First-principles data

PET-OMat-S (machine-learned potential) run on Al₁₁RhO₁₈ [P1], intermediate defect pair (remark: doubtful: the cells may differ in a second way, such as a distortion that only some of them made, so their differences needn't come from the stated change) finished: pair interaction energy E_int (negative values indicate attraction) = 1.542 eV
GFN1-xTB (tight binding) run on AlGe₉Si₂ [P-1], widely separated impurity pair finished: pair interaction energy E_int (negative values indicate attraction) = 0.092 eV
r2SCAN meta-GGA run on Li18Th9As16Se2 [C2/m], close pair (remark: doubtful) finished: pair interaction energy E_int (negative values indicate attraction) = 0.112 eV
HSE06+D3(BJ) run on Ta₃W₃S₆SbTe₅ [P31m], dopants on nearby sites (remark: doubtful: it includes the strain energy of another functional's geometry) finished: pair interaction energy E_int (negative values indicate attraction) = -0.270 eV
HSEsol run on Sc₈Se₇N [Fmmm], dopants on nearby sites (remark: doubtful: it includes the strain energy of another functional's geometry) finished: pair interaction energy E_int (negative values indicate attraction) = -0.008 eV
HSE06 hybrid DFT run on MgAg₅Bi₂Se₈ [P1], dopants on nearby sites (remark: doubtful: it includes the strain energy of another functional's geometry) finished: pair interaction energy E_int (negative values indicate attraction) = -0.069 eV
rVV10 run on Ge₇SbSSe₆Te [P1], intermediate defect pair (remark: doubtful: the reference from which the result counts may be unsound) finished: pair interaction energy E_int (negative values indicate attraction) = -0.140 eV
HSE06 hybrid DFT run on Pd₄Al₇Co [Amm2], intermediate defect pair (remark: doubtful: it includes the strain energy of another functional's geometry) finished: pair interaction energy E_int (negative values indicate attraction) = -0.058 eV
MS0 run on Ca₂Hf₂Ge₂O₉Cl [P1], dopants on nearby sites (remark: doubtful: it includes the strain energy of another functional's geometry) finished: pair interaction energy E_int (negative values indicate attraction) = -3.022 eV
DFT-LDA run on Mg₇CuSi₄ [P-1], dopants on nearby sites (remark: doubtful: it includes the strain energy of another functional's geometry) finished: pair interaction energy E_int (negative values indicate attraction) = -0.154 eV
HSE06 hybrid DFT run on Cu₇IrAl₈O₁₆ [P2/m], widely separated impurity pair (remark: doubtful: it includes the strain energy of another functional's geometry) finished: pair interaction energy E_int (negative values indicate attraction) = -0.636 eV
vdW-DF-cx run on In₆SnP₄As₂Sb [C2], widely separated impurity pair (remark: doubtful: it includes the strain energy of another functional's geometry) finished: pair interaction energy E_int (negative values indicate attraction) = 0.056 eV
r2SCAN meta-GGA run on AlZn₅SeTe₅ [P1], dopants on nearby sites (remark: doubtful) finished: pair interaction energy E_int (negative values indicate attraction) = -1.117 eV
r2SCAN meta-GGA run on Ga₁₃Pb₂As₁₂Sb₃ [Cm], dopants on nearby sites (remark: doubtful: it includes the strain energy of another functional's geometry) finished: pair interaction energy E_int (negative values indicate attraction) = -0.047 eV
HSE06 hybrid DFT run on Be₈PO₇ [Cc], intermediate defect pair (remark: doubtful: the cell, or its vacuum, may be too small for this result) finished: pair interaction energy E_int (negative values indicate attraction) = -1.367 eV
r²SCAN+rVV10 run on Bi₆O₃GeS₅ [Cm], dopants on nearby sites (remark: doubtful: a label or description may not fit the structure that was computed) finished: pair interaction energy E_int (negative values indicate attraction) = -1.227 eV
HSE06 hybrid DFT run on Hf₆Ta₄Ga₅Ge [Amm2], widely separated impurity pair (remark: doubtful: it includes the strain energy of another functional's geometry) finished: pair interaction energy E_int (negative values indicate attraction) = 0.019 eV
r²SCAN-L run on HfW₂MoSi₇As [Amm2], intermediate defect pair (remark: doubtful: it includes the strain energy of another functional's geometry) finished: pair interaction energy E_int (negative values indicate attraction) = 0.035 eV
r2SCAN meta-GGA run on Ru₁₀CuRh₅Pt₄ [P3m1], widely separated impurity pair (remark: doubtful) finished: pair interaction energy E_int (negative values indicate attraction) = -0.002 eV
vdW-DF2 run on Al₁₆P₁₀SiAs₅ [P1], dopants on nearby sites (remark: doubtful: it includes the strain energy of another functional's geometry) finished: pair interaction energy E_int (negative values indicate attraction) = 0.019 eV
DFT (PBEsol) run on Ga₂Al₁₀SiAs₅Sb₆ [Cm], dopants on nearby sites (remark: doubtful: the reference from which the result counts may be unsound) finished: pair interaction energy E_int (negative values indicate attraction) = -0.006 eV
DFT-LDA run on Ni₅SbGe₂S₈ [P1], dopants on nearby sites (remark: doubtful: it includes the strain energy of another functional's geometry) finished: pair interaction energy E_int (negative values indicate attraction) = -0.638 eV
PET-OMat-S (machine-learned potential) run on Sn₂Ge₂BSi₇ [P1], intermediate defect pair finished: pair interaction energy E_int (negative values indicate attraction) = 0.036 eV